First-principles data

compound  symmetry  case  theory  remark  surface energy γ [J m-2]
MoBiF$_6$  R-3  (10-10) slab, film 4.9 angstroms in thickness  HISS  doubtful: it includes the strain energy of another functional's geometry  0.3
MgZnO$_2$  P4/nmm  (100) slab, film 9.0 angstroms in thickness  mBEEF  doubtful: it includes the strain energy of another functional's geometry  1.9
MoNi$_2$Si$_3$  R3m  (11-20) slab, film 7.5 angstroms in thickness  r²SCAN  -  1.9
Sr3MnN3  P63/m  (0001) surface, 7.8 Å film  GGA-PBEsol  -  0.7
Sr$_2$Ni$_3$  Cmce  (110) slab, film 6.7 angstroms in thickness  GGA-PBEsol  -  1.1
Y$_6$C$_2$NTe$_3$  C2/m  (010) slab, film 5.6 angstroms in thickness  r2SCAN+SOC  doubtful: it includes the strain energy of another functional's geometry  1.4
UOS  P4/nmm  (100) slab, film 3.7 angstroms in thickness  r²SCAN  -  0.5
Ba$_3$Sr$_3$Ca  P6$_3$/m  (0001) slab, film 13.7 angstroms in thickness  vdW-DF-cx  doubtful: it includes the strain energy of another functional's geometry  0.5
NiCu4Al5  P4/mmm  (101) surface, 8.7 Å film  mBEEF  doubtful: it includes the strain energy of another functional's geometry  1.6
Ba$_3$MnSb$_2$O$_6$  P-3m1  (10-10) slab, film 5.0 angstroms in thickness  HSE  doubtful: it includes the strain energy of another functional's geometry  0.6
LaIrAs$_2$  R-3m  (11-20) slab, film 10.2 angstroms in thickness  GAM  doubtful: it includes the strain energy of another functional's geometry  0.7
Pd$_2$NiTe$_6$  P-31m  (10-10) slab, film 17.9 angstroms in thickness  r2SCAN+rVV10  -  0.8
FeZn$_2$  I4$_1$/amd  (001) slab, film 16.3 angstroms in thickness  HSE  doubtful: it includes the strain energy of another functional's geometry  1.5
CdHg$_2$Zn$_2$Te$_5$  R3m  (010) slab, film 4.5 angstroms in thickness  r2SCAN+SOC  doubtful: it includes the strain energy of another functional's geometry  0.2
MgZn$_2$N$_2$  P-3m1  (10-11) slab, film 12.8 angstroms in thickness  PBEsol+U  doubtful: it includes the strain energy of another functional's geometry  1.5
Ag$_2$Zn$_3$Ga$_2$  C2/m  (001) slab, film 13.0 angstroms in thickness  HSE  doubtful: it includes the strain energy of another functional's geometry  0.7